First-principles data

1. gas-phase dissociation CMe4 → CH2tBu + H, parent molecule: neopentane: ωB97M-V//ωB97X-D3(BJ) (remark: not checked against measurements) ΔE_diss(0 K) 4.35 eV
2. gas-phase dissociation SiH2(NMe2) → SiH2 + NMe2: B2GP-PLYP-D3(BJ)//ωB97X-D3(BJ) (remark: not checked against measurements) ΔE_diss(0 K) 3.06 eV
3. splitting of a free GeH(NH₂)₂ molecule into neutral Ge(NH₂)₂ and H fragments: CCSD(T)//ωB97X-D3(BJ) (remark: not checked against measurements) ΔE_diss(0 K) 1.16 eV
4. the gas-phase dissociation Ru(C2H4)(CO)2 → Ru(CO)2 + C2H4: ωB97M-V//ωB97X-D3(BJ) (remark: not checked against measurements) ΔE_diss(0 K) 1.50 eV